{"formula": "ZrTiIr", "sg": "Imma", "xc": "Ziman's formula (on r2SCAN's electron-phonon coupling, with PBEsol's spin-orbit correction)", "rise of the phonon-limited resistivity with temperature at 300 K [% per K]": 0.371}
{"formula": "CaY3Pt2", "sg": "Pmc21", "xc": "Ziman's formula (on r2SCAN's electron-phonon coupling, with PBEsol's spin-orbit correction)", "rise of the phonon-limited resistivity with temperature at 300 K [% per K]": 0.344}